otherwise hydrogen-terminated Si(110) surface, band of the antisymmetric deformation of CH3 bonded to Si (mixed with the antisymmetric deformation of CH3 bonded to Ga; 2 modes per cell) at the reacting site after the step Ga(CH3)3(g) → Ga(CH3)2* + CH3* (at two bonded surface atoms (bare Si and bare Si)), cell area 1.3 nm²; r2SCAN+rVV10 (remark: the product may have lower forms); harmonic vibrational frequency (intensity-weighted average) 1435 cm⁻¹; harmonic frequency with H replaced by D 1037 cm⁻¹
α-cristobalite SiO<sub>2</sub>(101) with a single-silanol density of 4.9 nm⁻², band of the O-H stretch of hydrogen-bonded OH bonded to Si (the higher in wavenumber of 2 such; one mode per cell) at the reacting site after the step Hf-O-H* + GaMe3 → Hf-O-GaMe2* + CH4 (earlier: HfCl4 binds at O-H and loses Cl as HCl, then H2O replaces the grafted group's Cl with OH, releasing HCl (three times)), cell area 1.6 nm²; rev-vdW-DF2 (remark: such values missed their lab check in r2SCAN+rVV10; the product may have lower forms); harmonic vibrational frequency 3292 cm⁻¹
corundum (Al<sub>2</sub>O<sub>3</sub>), fluorine–carbon complex (F<sub>O</sub>–C<sub>O</sub>), charge -3, C1 symmetry, local vibrational mode: the highest of 2; RPBE at r2SCAN's lattice (remark: its lab check passed, but had no case like this); ω<sub>harm</sub> (80-site cell, 1 k-point) 1006 cm⁻¹
β-Si3N4(0001) with 6.0 NH2 and 6.0 NH per nm², band of the rock of NH2 bonded to Si (one mode per cell) at the reacting site before the step N-HfCl2(NH2)* + NH3 → N-HfCl(NH2)2* + HCl (earlier: HfCl4 binds at N-H and loses Cl as HCl, then NH3 replaces the grafted group's Cl with NH2, releasing HCl), 1.5 nm² cell; rev-vdW-DF2 (remark: such values missed their lab check in r2SCAN+rVV10; less sure, as it couples to atoms that were held); harmonic vibrational frequency 881 cm⁻¹
zinc blende GaAs, silicon–nitrogen complex (Si<sub>As</sub>–N<sub>As</sub>), charge -1, Cs symmetry, local vibrational mode: the 2nd highest of 6; RPBE at r2SCAN's lattice; ω<sub>harm</sub> (64-site cell, 1 k-point) 440 cm⁻¹
2H-WSe<sub>2</sub>, oxygen–nitrogen complex (O<sub>Se</sub>–N<sub>Se</sub>), 2H polytype, at the measured lattice, charge -1, C3v symmetry, local vibrational mode: the 3rd highest of 5, shared by the defect's N and O; DFT-HSE06; harmonic frequency 524 cm⁻¹
hexagonal La2O3 (space group P-3m1), Si on La's site next to interstitial O, charge -1, at a 4-fold site of O, C1 but nearly Cs symmetry, local vibrational mode: the 4th highest of 5; DFT-r2SCAN (remark: its lab check passed, but had no case like this; the structure may be metastable in r2SCAN); harmonic frequency 764 cm⁻¹; harmonic LVM frequency with the defect's ¹⁶O replaced by ¹⁸O 761 cm⁻¹; harmonic frequency with the defect's ²⁸Si replaced by ³⁰Si 761 cm⁻¹
amorphous InGaZnO<sub>4</sub> with 6.9 OH/nm², loss peak (mostly the rock of CH3 bonded to N) in the infrared difference spectrum (after less before, reacting groups only, field normal to the surface, 20 cm-1 line width) of the step O-H* + O-SiMe2(NMe2)* → (O)2SiMe2* + HNMe2 (earlier: SiMe2(NMe2)2 binds at O-H and loses NMe2 as HNMe2), cell area 1.2 nm²; r2SCAN+rVV10 (remark: such values missed their lab check in r2SCAN+rVV10; one small patch, and a learned potential made the glass; the product may have lower forms); harmonic vibrational frequency 1178 cm⁻¹
bixbyite In<sub>2</sub>O<sub>3</sub>, gallium–carbon complex (Ga<sub>In</sub>–C<sub>O</sub>), charge +4, C1 symmetry, local vibrational mode: the highest of 3 found about its light atoms, an asymmetric O-C-O stretch; HSE06 at r2SCAN's lattice (remark: its lab check passed, but had no case like this; the defect has a further local mode, which wasn't calculated); harmonic frequency 1525 cm⁻¹
hydroxylated monoclinic HfO2(001), with 7.6 bridging OH per nm², band of the antisymmetric Hf-O stretch of O bonded to three Hf (mixed with the bend of OH bonded to two Hf; the highest in wavenumber of 3 such; one mode per cell) at the reacting site after the step O-H* + O-HfCl3* → (O)2HfCl2* + HCl (earlier: HfCl4 binds at O-H and loses Cl as HCl; one surface proton had also moved), 1.1 nm² cell; r2SCAN+rVV10 (remark: such values missed their lab check in r2SCAN+rVV10; the product may have lower forms); harmonic vibrational frequency 756 cm⁻¹; harmonic frequency with H replaced by D 749 cm⁻¹
α-SnO (space group P4/nmm, tetragonal), hydrogen–nitrogen complex (H<sub>i</sub>–N<sub>O</sub>), charge 0, C1 but nearly Cs symmetry, local vibrational mode: the 2nd highest of 4, a bend or wag of H across its bond to N; RPBE at r2SCAN's lattice; harmonic frequency 947 cm⁻¹
cubic diamond (C), silicon–nitrogen complex (Si<sub>C</sub>–N<sub>C</sub>), charge -1, Cs symmetry, local vibrational mode: the highest of 2; HSE06 at r2SCAN's lattice; harmonic frequency 1476 cm⁻¹
rock salt MgO, hydrogen–fluorine complex (H<sub>i</sub>–F<sub>O</sub>), charge 0, C3v symmetry, local vibrational mode: the highest of 2, 2-fold degenerate; PBEsol at r2SCAN's lattice; harmonic frequency 1601 cm⁻¹
diamond-cubic Ge (space group Fd-3m), B on Ge's site next to interstitial F, at the measured lattice, charge 0, Cs symmetry, local vibrational mode: the 3rd highest of 4; DFT-PBEsol; ω<sub>harm</sub> (64-site cell, 1 k-point) 545 cm⁻¹
4H-SiC, fluorine–scandium complex (F<sub>i</sub>–Sc<sub>Si</sub>), 4H polytype, charge -2, Cs symmetry, local vibrational mode: the 3rd highest of 4, mostly of atoms other than the defect's F, in a phonon gap; RPBE at r2SCAN's lattice (remark: its lab check passed, but had no case like this); harmonic frequency 655 cm⁻¹
Ru(0001), with a quarter layer of O in hcp hollows (2×2), band of the antisymmetric deformation of CH3 bonded to C (mixed with the umbrella of CH3 bonded to C; the lower in wavenumber of 2 such; one mode per cell) at the reacting site after the step ZnEt2 → ZnEt* + Et*, cell area 1.0 nm²; DFT-PBEsol (remark: such values missed their lab check in r2SCAN+rVV10; the product may have lower forms); harmonic vibrational frequency 1265 cm⁻¹
zinc blende ZnTe, vacancy–nitrogen complex (V<sub>Te</sub>–N<sub>Te</sub>), charge +1, Cs symmetry, local vibrational mode: the 3rd highest of 6 found about its light atoms, mainly a stretch of Zn-N; DFT-r2SCAN (remark: the structure may be metastable in r2SCAN; further local modes may be missing); harmonic frequency 475 cm⁻¹; ω<sub>harm</sub> (64-site cell, 1 k-point) 478 cm⁻¹; harmonic LVM frequency (defect nitrogen as ¹⁵N instead of ¹⁴N) 461 cm⁻¹
pristine Rh(111) slab, band of the rock of CH3 bonded to C (mixed with the twist of CH2 bonded to C and Rh; the 4th highest in wavenumber of 4 such; one mode per cell) at the reacting site after the step ZnEt2 → ZnEt* + Et*, cell area 1.0 nm²; r2SCAN+rVV10 (remark: such values missed their lab check in r2SCAN+rVV10; the product may have lower forms); harmonic vibrational frequency 865 cm⁻¹; harmonic frequency with H replaced by D 623 cm⁻¹
α-GaN, beryllium–beryllium complex (Be<sub>i</sub>–Be<sub>Ga</sub>), charge +1, Cs symmetry, local vibrational mode: the 3rd highest of 10; PBEsol at r2SCAN's lattice (remark: may lie within the host's longitudinal optical band); harmonic frequency 747 cm⁻¹
bare Mo(110), band of the rock of CH3 bonded to Al and Mo (the lower in wavenumber of 2 such; one mode per cell) at the reacting site after the step AlHMe2 → AlMe2* + H*, 1.1 nm² cell; rev-vdW-DF2 (remark: such values missed their lab check in r2SCAN+rVV10; the product may have lower forms); harmonic vibrational frequency 531 cm⁻¹
cubic Y<sub>2</sub>O<sub>3</sub> (space group Ia-3, cubic), vacancy–silicon complex (V<sub>O</sub>–Si<sub>Y</sub>), charge +2, C1 symmetry, local vibrational mode: the 3rd highest of 4, mainly a stretch of O-Si; PBEsol at r2SCAN's lattice (remark: its lab check passed, but had no case like this); harmonic frequency 732 cm⁻¹
cubic CdTe, vacancy–fluorine complex (V<sub>Cd</sub>–F<sub>Te</sub>), charge -1, Cs symmetry, local vibrational mode: the 2nd highest of 2; PBEsol at r2SCAN's lattice; ω<sub>harm</sub> (64-site cell, 1 k-point) 184 cm⁻¹
pristine Ir(111) slab, band of the umbrella of CH3 bonded to Al (one mode per cell) at the reacting site before the step Cl* + AlMe2* → AlMe2Cl (earlier: AlMe2Cl monomer dissociates at its bond to Cl), cell area 1.0 nm²; r2SCAN+rVV10 (remark: such values missed their lab check in r2SCAN+rVV10); harmonic vibrational frequency 1190 cm⁻¹; harmonic frequency with H replaced by D 934 cm⁻¹
zinc blende InP (space group F-43m, cubic), sulfur–beryllium complex (S<sub>P</sub>–Be<sub>In</sub>), charge 0, C3v symmetry, local vibrational mode: the 3rd highest of 6, mostly of atoms other than the defect's Be, 2-fold degenerate, in a phonon gap; DFT-r2SCAN (remark: its lab check passed, but had no case like this); harmonic frequency 253 cm⁻¹; ω<sub>harm</sub> (64-site cell, 1 k-point) 252 cm⁻¹
zinc blende Si<sub>0.5</sub>Ge<sub>0.5</sub>, hydrogen–carbon complex (H<sub>i</sub>–C<sub>Si</sub>), an ordered alloy, charge 0, C3v symmetry, local vibrational mode: the highest of 4, mainly a stretch of C-H; PBEsol at r2SCAN's lattice; ω<sub>harm</sub> (64-site cell, 1 k-point) 2618 cm⁻¹
fluorite CaF<sub>2</sub>, oxygen atom occupying a fluorine lattice site, charge -1, Td symmetry, local vibrational mode: the only one, 3-fold degenerate; HSE06 at r2SCAN's lattice; harmonic frequency 485 cm⁻¹